Simulation summary

Crystal  Symmetry  Functional  Result
ScC₂  P6/mmm, hexagonal  DFT-PBEsol  volume 8 Å³/atom
normal spinel magnesium orthostannate  -  PBE+D3  mean electron effective mass 0.27 m_e